gallium-doped ZrO₂, antipolar orthorhombic phase (Pbca), 6.25% of cation sites doped, 1.56% of oxygen sites vacant as compensation (-3% biaxial strain relative to the polar phase's (111) plane, lowest-energy orientation for this phase, one Zr₃₀Ga₂O₆₃ SQS cell) was studied in r2SCAN+rVV10, where its mean Bader charge on Ga atoms equals 2.00 e, its mean Bader charge on Zr atoms equals 2.68 e and its mean Bader charge on O atoms equals -1.34 e.

Within r2SCAN meta-GGA, Co on Ti's site in anatase TiO2 (I41/amd) (net spin 1 μB at charge 0 and 2 μB at charge -1, in a metastable form at charge -1) (remark: the same atoms are lower as another defect; a lower electronic state was found) is found to have a mass-weighted displacement ΔQ between charge states 0 and -1 of 1.38 amu^½ Å and a maximum atomic displacement between charge states 0 and -1 of 0.13 Å.

The close-packed A-type step (square microfacet) on the Ti-terminated (111) surface of TiN (No. 225) (vicinal (113), terrace width = 4.3 Å, step height = 1 layer, unreconstructed, minimum-energy edge termination (PBEsol, midpoint μ), CN_min = 3 (N), N excess vs bulk + terraces = 1.3 atoms/period, site: N with CN = 5, r_cut = 2.53 Å) was studied in DFT (PBEsol), where its outward relaxation perpendicular to the vicinal surface relative to the bulk-terminated position equals -0.03 Å and its average bond length change relative to bulk equals -0.4 %.

Within rev-vdW-DF2 with HSE06 band edges, interstitial Pt in HfSiO4 (I41/amd) (with the pure elements as reservoirs) (remark: a lower state may be missing; not checked against measurements) is found to have a defect formation enthalpy with the Fermi energy at midgap of 6.38 eV and a defect charge state q (EF at midgap) of 0.00 e.

SiH₄* dissociation into SiH₃* and H* on Si-terminated NiSi₂(111) with 15.6 preadsorbed Ni atoms per nm² (slab area 1.15 × 10⁻¹⁴ cm² per cell) was studied in optB88-vdW//rev-vdW-DF2 (remark: the same calculation in rev-vdW-DF2 missed its lab check on clean surfaces' barriers; it binds differently on the clean surface), where its difference in gas-referenced transition-state energy between the covered and clean surfaces (covered − clean) equals -1.88 eV.

the exit-channel complex of the gas-phase Ta(CH₃)₃I₂ + Al(CH₃)₃ → Ta(CH₃)₄I + Al(CH₃)₂I ligand exchange (singlet spin state) was studied in ωB97M-V//ωB97X-D3(BJ) (remark: not checked against measurements), where its enthalpy change from the free reactants at 298 K equals -69.9 kJ/mol.

Within HSE06 on r2SCAN+rVV10 geometries, Sc-doped tetragonal (P42/nmc) Hf₀.₅Zr₀.₅O₂ with Sc on 12.5% of cation sites and compensating vacancies on 3.12% of O sites (0% biaxial strain relative to the polar phase's (001) plane, lowest-energy orientation for this phase, one Hf₁₄Zr₁₄Sc₄O₆₂ SQS cell) (remark: not checked against measurements) is found to have a HOMO energy relative to the polar Pca2_1 film, anion-aligned of -0.09 eV and an E_CBM − E_CBM(polar Pca21 film), aligned at the anions of 0.35 eV.

Within r2SCAN on HSE06 geometries, a pair made of a gallium-on-zinc antisite defect and zinc-site lithium in InGaZnO₄ (No. 10) (Ga and Zn ordered in rows, charge +1, spin 1/2, about C1 symmetry, nucleus: Zn with 4 O at 1.96 to 2.04 Å, 2.04 Å from the atom with the most spin) (remark: the isotropic part lacks core polarization) is found to have a ⁶⁷Zn isotropic hyperfine interaction A_iso of -14.7 MHz and a ⁶⁷Zn anisotropic hyperfine constant b (A∥ = a + 2b) of -1.18 MHz.

Within HSE06 hybrid DFT, a pair made of yttrium-site silicon and yttrium-site silicon in cubic Y₂O₃ (No. 206) (ground-state structure at each charge state q) (remark: not checked against measurements) is found to have a lowest principal value of the elastic dipole tensor for q = +2, EF = E_VBM (positive = expansive) of -30.8 eV, an intermediate principal value of the force dipole tensor (elastic dipole, positive for dilation of the crystal) in the +2 charge state, EF at the valence band top of -24.6 eV and a maximum principal elastic dipole, charge +2, EF − E_VBM = 0 (positive for expansion) of -14.7 eV.

Within rev-vdW-DF2//r2SCAN+rVV10, the reaction Zn(OCH3)* + F* + CH3OH(g) → Zn(OCH3)2* + HF(g) at the added Zn atom (originally bonded to 5 F) on ZnF2(110) with one added ZnF2 unit (1.65 nm² cell) (remark: not checked against measurements) is found to have a ligand uptake energy (negative = exothermic) of 0.11 eV.

Within r2SCAN meta-GGA, H interstitial in amorphous In-Al-Zn-O (In:Al:Zn = 3:1:2) (one H–Zn bond (1.71 Å) and one H–In bond (1.82 Å), first O neighbour of H at 2.51 Å, defect in the -1 charge state) (remark: a learned potential made the glass; this method's wavenumbers just missed their lab check) is found to have a frequency of the highest harmonic H mode of 1579 cm^-1 and a Bader atomic charge of H of -0.42 e.

Within transition-state theory on rev-vdW-DF2//r2SCAN+rVV10, the reaction GaCl3(g) → GaCl2* + Cl* (dissociative adsorption; GaCl2 goes to the Al atom and Cl to the N atom) at two bonded surface atoms (bare Al and bare N) on adsorbate-free AlN(112̄0) (simulation box cross-sectional area: 1.07 nm2) (remark: r2SCAN+rVV10 missed its lab check on barriers) is found to have a common logarithm of the reaction rate in s⁻¹ per open site under 1 Torr of reactant gas at 1100 °C of 4.0, a common logarithm of the reaction rate in s⁻¹ per open site under 1 Torr of reactant gas at 1350 °C of 3.8, a common logarithm of the reaction rate in s⁻¹ per open site under 1 Torr of reactant gas at 1600 °C of 3.6, a log10 surface reaction rate constant (s⁻¹, from the adsorbed state, 1100 °C) of 4.7, a log10 surface reaction rate constant (s⁻¹, from the adsorbed state, 1350 °C) of 6.1 and a log10 surface reaction rate constant (s⁻¹, from the adsorbed state, 1600 °C) of 7.2.

Within r2SCAN on HSE06 geometries, a pair made of aluminum-site hafnium and an oxygen vacancy in α-Al₂O₃ (No. 167) (charge 0, spin 1/2, about C1 symmetry, nucleus: Hf with 5 O at 2.02 to 2.34 Å, part of the defect and with the most spin) (remark: hardly checked against measurements for such a metal; the orbital term is left out, and may be large; the isotropic part lacks core polarization) is found to have a ¹⁷⁷Hf Fermi contact hyperfine interaction of 36.6 MHz and a ¹⁷⁷Hf dipolar HFC A_dip (A∥ = A_iso + 2A_dip) of -17.0 MHz.

CH₃F(ads) → CH₃(ads) + F(ads) on the Ir(100) surface was studied in rev-vdW-DF2, where its stretched C-F bond length in the TS geometry (bond breaking) equals 2.09 Å, its rigid-slab imaginary frequency at the first-order saddle point, given as a positive number equals 430 cm^-1, its net QTAIM charge on the adsorbate in the transition state equals -0.29 e and its ΔE_ZPE‡ for the forward reaction equals -0.13 eV.

a single Cr adatom on monolayer WS₂ was studied in r2SCAN+rVV10, where its adatom–S bond length (shortest) at the most stable site equals 2.48 Å, its Δz from the clean surface's topmost atom, at the most stable binding site equals 1.67 Å, its Bader charge in the ground-state adsorption site equals 0.60 e and its absolute Hirshfeld spin moment of the adatom at its most stable site equals 4.84 Bohr magnetons.

Within DFT (PBEsol), a single Mg adatom on monolayer 1T-HfS2 (remark: the same calculation in r2SCAN+rVV10 missed its lab check on barriers) is found to have a lowest-barrier direction's hop activation energy of 0.563 eV.

Within r2SCAN+rVV10//rev-vdW-DF2, the reaction SiH4* → SiH3* + H* on Si-terminated NbSi2(10-12) precovered with 9.1 Cl per nm² (1.53 nm² cell) (remark: the same calculation in rev-vdW-DF2 missed its lab check on clean surfaces' barriers; the layer has a lower arrangement that the search missed; the surface itself rearranges; the layer rearranges into a higher form than its reference, and a lower one may exist; the search may have missed a lower arrangement of the layer; may include a further rebuilding of the surface; the barrier may be far too high, as the top wasn't joined to the reactant; any barrier to entering the layer is left out; no saddle, as the path falls straight to the products) is found to have a top of the proposed energy profile, with the gas-phase reactant as the zero of energy of 0.29 eV.

Within DFT-LDA, w-AlN:Fe with Fe at 8.33% of cation sites (zero stress, one Al₄₄Fe₄N₄₈ special quasirandom structure (SQS)) (remark: the same calculation in r2SCAN+rVV10 missed its lab check; the gap is narrow, which makes responses unsure) is found to have an ε∞ perpendicular to c of 5.00 and an out-of-plane optical dielectric constant (parallel to c) of 5.29.

gaseous SbH2(OSiMe3) (name: dihydrido(trimethylsiloxo)antimony) was studied in binary-encounter-Bethe (BEB) theory on G0W0 levels//ωB97X-D3(BJ) (remark: not checked against measurements), where its electron energy at the ionization cross section maximum equals 68 eV.

gaseous AsH2(NMe2) (name: (dimethylamino)arsine) was studied in binary-encounter-Bethe (BEB) theory on Hartree-Fock orbitals with an ωB97M-V threshold (remark: this method missed its lab check), where its peak electron-impact total ionization cross section (TICS) equals 12.4 Å².

zinc-blende-phase Al₀.₆₇Sc₀.₃₃N alloyed with As on 4.17% of the anion sublattice (zero stress, one Al₃₂Sc₁₆N₄₆As₂ special quasirandom structure (SQS)) was studied in r2SCAN meta-GGA (remark: not checked against measurements), where its ΔE vs. wurtzite (B4) equals 102.7 meV per formula unit.

An O atom (bonded to 1 In and 3 Zn at 1.94 to 2.10 Å) in amorphous indium zinc oxide with an atomic In:Zn ratio of 1:2 (non-defective cell, melt-quench realization 6) was studied in LAK on r2SCAN geometries (remark: such values missed their lab check; a learned potential made the glass), where its nuclear quadrupole coupling constant C_Q of ¹⁷O equals -1.55 MHz.

Within r2SCAN meta-GGA, N diffusion along the coincidence interface of Cu(111) with Ti-terminated TiN(111) (matched at 4:3 surface cells, rotated by 30°, TiN strained by -2.4% and -2.4%) (remark: this method missed its lab check; an idealized interface) is found to have a relative energy of substitutional N, referenced to the most stable N state there of 0.69 eV and an E(N_i) − E(most stable N state there) of 0.00 eV.

Within DFT (PBEsol), gold interstitial migration in zinc blende GaP (No. 216) (path: the lowest for long-range travel, charge -1) (remark: a rival form or path lies close; not checked against measurements) is found to have a lowest principal value of the elastic dipole difference, saddle point minus orientation-averaged ground state (positive = expansive) of -6.3 eV, a second-largest eigenvalue of the migration dipole tensor P_sad − ⟨Pgs⟩, ground state averaged over its orientations, positive sign for dilation of -1.0 eV and a maximum eigenvalue of the elastic dipole difference P_saddle − ⟨Pgs⟩, with ⟨ ⟩ the average over orientations (positive = expansive) of 5.5 eV.

Within r2SCAN ΔSCF, a pair made of gallium-site beryllium and arsenic-site oxygen in zinc blende GaAs (No. 216) (charge 0, atom: Be with 3 As at 2.21 Å, part of the defect) (remark: such values missed their lab check, which had only other elements; one k-point can split like atoms by about 0.3 eV; functionals differ on Be's initial-state shifts) is found to have an initial-state contribution to the Be 1s core-level shift relative to substitutional Be on the Ga site in charge state -1 of 0.53 eV and a final-state contribution to the Be 1s core-level shift relative to Be on the Ga site in charge state -1 of 0.19 eV.

Within r2SCAN+rVV10, the band of the antisymmetric deformation of CH3 bonded to Al and Hf (the lower in wavenumber of 2 such; one mode per cell) at the reacting site after the step O-H* + AlMe3 → O-AlMe2* + CH4 on hydroxylated m-HfO₂(1̄11) with 2.3 terminal and 2.3 bridging OH groups per nm² (computational cell 1.3 nm² in area) (remark: not checked against measurements; the product may have lower forms) is found to have an infrared intensity I⊥ (per cell, field perpendicular to the surface plane) of 0.0 km/mol.

Aluminum-site rhenium in NbAl₃ (No. 139) (most stable of the symmetry-inequivalent sites) was studied in r2SCAN meta-GGA (remark: not checked against measurements), where its defect formation energy of dissolved Re, chemical potentials fixed by bulk Re and bulk Al equals 2.17 eV.

Within r2SCAN+rVV10, the band of the symmetric C-H stretch of CH3 bonded to three Mo (one mode per cell) at the reacting site after the step NMe2* → NMe* + CH3* (earlier: NMe2 is adsorbed alone) on bare Mo(110) (1.1 nm² cell) (remark: not checked against measurements; the product may have lower forms) is found to have an infrared intensity I⊥ (per cell, field perpendicular to the surface plane) of 0.4 km/mol.

A surface O atom (bonded to Ga, and to Hf of the adsorbate; 0.8 Å above the adsorbate-free surface's top heavy atom) beside the adsorbed product of the step Hf(NMe2)4 → Hf(NMe2)3* + NMe2* on adsorbate-free β-Ga₂O₃(010) (θ = 0.73 nm⁻²) was studied in r2SCAN ΔSCF on r2SCAN+rVV10 geometries (remark: its lab check passed, but had no case like this; the surface is metastable, as it has a lower form; the product may have lower forms), where its EB(O 1s) (adsorbate-free surface E_vac = 0, calibrated to one experimental line) equals 536.57 eV, its O 1s BE shift from the substrate signal equals 0.23 eV, its initial-state contribution to the O 1s core-level shift relative to the substrate peak equals 0.41 eV and its final-state (screening) contribution to the O 1s binding energy shift from the substrate line equals -0.18 eV.

An I atom (bonded to H, and to Cu of the surface) of intact adsorbed HI on pristine copper (111) substrate (θ = 1.14 nm⁻²) was studied in r2SCAN+rVV10 (remark: at best metastable, as a reacted form is lower), where its bond length d(I-H) equals 1.63 Å, its distance from adsorbate I to the bonded surface Cu atom equals 2.73 Å and its z coordinate relative to the highest non-hydrogen atom of the slab without adsorbate equals 2.8 Å.

the reaction Al(CH3CH(CH2)CH3)(Me-amd)* → Al(Me-amd)* + CH3CH(CH2)CH3* on Al-terminated Ni2Al3(10-11) (Me-amd: N,N'-dimethylacetamidinate) was studied in harmonic transition-state theory on r2SCAN+rVV10//rev-vdW-DF2 (remark: the same calculation in rev-vdW-DF2 missed its lab check on barriers), where its log10(kf/s⁻¹) at 200 °C equals -5.6, its log10(kf/s⁻¹) at 300 °C equals -2.3, its log10(kf/s⁻¹) at 400 °C equals 0.0 and its log10 of the site-normalized backward rate constant in s⁻¹ at unit coverages, 300 °C equals -0.5.

Within HSE06 hybrid DFT, a three-Ga-backed N dangling-bond trap near the Si₃N₄-on-GaN(11̄00) interface (1.1 Å deep in GaN, measured from interface 2) (remark: one site in one model; this method failed its lab check on Si and SiC) is found to have a vertical transition level relative to the valence band maximum of GaN, q = 0 → -1 of 2.26 eV, a reorganisation energy released in charge state -1 after vertical charge transition from 0 of 0.70 eV, a vertical transition level relative to the valence band maximum of GaN, q = -1 → 0 of 0.93 eV, a reorganisation energy released in charge state 0 after vertical charge transition from -1 of 0.63 eV and a mass-weighted displacement ΔQ between charge states 0 and -1 of 1.8 amu^½ Å.